Au3BiO6 [Cmmm] by PBEsol → density of states within about 0.2 eV of the Fermi level 0.518 states/eV per atom
RbRuO3 [R-3m], on the lattice of KRuO3 by LDA → density of states within about 0.2 eV of the Fermi level 0.462 states/eV per atom
Y3Ni2Ag3 [P-62m] by MS1 (remark: doubtful: the average over energy may be far from the value at the Fermi level itself, and can even change the other way) → density of states within about 0.2 eV of the Fermi level 0.696 states/eV per atom
RhPt8 [I4/mmm], -0.75% uniaxial strain along [001] by HSEsol → density of states within about 0.2 eV of the Fermi level 1.444 states/eV per atom
MgTiZnGa [Pmmm] by rMS-RPBEl → density of states within about 0.2 eV of the Fermi level 0.467 states/eV per atom, mean Fermi velocity 4.391 10⁵ m/s
Hf2Fe6B [Fm-3m] by PBEsol → density of states within about 0.2 eV of the Fermi level 1.352 states/eV per atom, spin polarisation near the Fermi level -44.64 %, largest spin moment on one atom 0.871 μB
ZrVCu2Pb4 [P4mm] by WC → density of states within about 0.2 eV of the Fermi level 0.654 states/eV per atom, spin polarisation near the Fermi level 22.99 %, largest spin moment on one atom 2.203 μB
D022 VNi3 by HISS → density of states within about 0.2 eV of the Fermi level 0.335 states/eV per atom, mean Fermi velocity 4.857 10⁵ m/s
NiPtSe2 [Pnnm] by MS-B86bl → density of states within about 0.2 eV of the Fermi level 0.479 states/eV per atom
W2B [I4/mcm], -2.25% uniaxial strain along [001], other dimensions held by PBEsol → density of states within about 0.2 eV of the Fermi level 0.580 states/eV per atom, energy relative to the unstrained cell 11.40 meV/atom, uniaxial stress, positive in tension -13.53 GPa
BaLuFe2O5 [P4/mmm] by r2SCAN → density of states within about 0.2 eV of the Fermi level 0.229 states/eV per atom, spin polarisation near the Fermi level -61.50 %, largest spin moment on one atom 3.853 μB
Ti4W5 [I4/mmm], +3.6% uniaxial strain along [100], other dimensions held by r2SCAN → density of states within about 0.2 eV of the Fermi level 1.166 states/eV per atom, energy relative to the unstrained cell 17.27 meV/atom, uniaxial stress, positive in tension 9.290 GPa
BaNbAs2 [P63/mmc] by r2SCAN → density of states within about 0.2 eV of the Fermi level 0.604 states/eV per atom
Cr3Ir [Pm-3m] by rSCAN → density of states within about 0.2 eV of the Fermi level 1.167 states/eV per atom, mean Fermi velocity 4.159 10⁵ m/s
Hf3NbCN2 [Imm2], -0.5% uniaxial strain along [001] by r2SCAN → density of states within about 0.2 eV of the Fermi level 0.415 states/eV per atom, energy relative to the unstrained cell 0.452 meV/atom, uniaxial stress, positive in tension -1.979 GPa
BaHg2Bi4 [Cmmm] by r²SCAN+D3(BJ) (remark: doubtful) → density of states within about 0.2 eV of the Fermi level 0.455 states/eV per atom
Ir2CoNiAl4 [P4mm] by HSE06 → density of states within about 0.2 eV of the Fermi level 0.161 states/eV per atom, spin polarisation near the Fermi level -4.61 %, largest spin moment on one atom 1.342 μB
Co5Ni4 [I4/mmm], +1.5% shear strain between [001] and [110] by r2SCAN → density of states within about 0.2 eV of the Fermi level 0.915 states/eV per atom, spin polarisation near the Fermi level -70.92 %, largest spin moment on one atom 1.886 μB
V6WPd [I4/mmm] by AM05 → density of states within about 0.2 eV of the Fermi level 0.825 states/eV per atom
BaAu2AlSn [P4/nmm], at 0.5 GPa by AM05 → density of states within about 0.2 eV of the Fermi level 0.557 states/eV per atom
Co2Ag2Cu3 [I4mm] by PBEsol → density of states within about 0.2 eV of the Fermi level 0.883 states/eV per atom, spin polarisation near the Fermi level -67.83 %, largest spin moment on one atom 1.781 μB
PtInSi [P4/nmm], +1.5% uniaxial strain along [110] by TM → density of states within about 0.2 eV of the Fermi level 0.322 states/eV per atom
NbRu2Al3 [P4/mmm], +1.12% shear strain between [001] and [100] by WC → density of states within about 0.2 eV of the Fermi level 0.741 states/eV per atom, energy relative to the unstrained cell 0.680 meV/atom, shear stress 1.359 GPa
Zr2Si [I4/mcm] by TPSS → density of states within about 0.2 eV of the Fermi level 0.525 states/eV per atom
Zr2CrAu [P4/mmm] by PBEsol → density of states within about 0.2 eV of the Fermi level 0.958 states/eV per atom, mean Fermi velocity 3.304 10⁵ m/s
Ta5Al2C3 [R-3m], on the lattice of Ta5Ga2C3 by MS-PBEl → density of states within about 0.2 eV of the Fermi level 0.215 states/eV per atom
Ca2IrNi3P4 [P-4m2], at 16 GPa by r2SCAN → density of states within about 0.2 eV of the Fermi level 0.442 states/eV per atom
PdAl2 [Fm-3m], at 16 GPa by HISS+SOC → density of states within about 0.2 eV of the Fermi level 0.295 states/eV per atom, mean Fermi velocity 13.23 10⁵ m/s
Ta6Mo [I4/mmm], -4.5% biaxial strain in the (110) plane by PBEsol → density of states within about 0.2 eV of the Fermi level 1.119 states/eV per atom, energy relative to the unstrained cell 74.61 meV/atom, mean in-plane stress, positive in tension -16.29 GPa
Ta4VFe5 [P4/mmm] by WC (remark: doubtful) → density of states within about 0.2 eV of the Fermi level 0.822 states/eV per atom, spin polarisation near the Fermi level 63.03 %, largest spin moment on one atom 1.401 μB
HfVS3Te [P3m1], -3% biaxial strain in the (0001) plane by LDA → density of states within about 0.2 eV of the Fermi level 0.494 states/eV per atom, spin polarisation near the Fermi level 14.49 %, largest spin moment on one atom 0.889 μB
Cu2Au6In [Immm] by SOGGA11 (remark: doubtful: it relaxed to a cell whose proportions differ from the given one's by over 8%) → density of states within about 0.2 eV of the Fermi level 0.318 states/eV per atom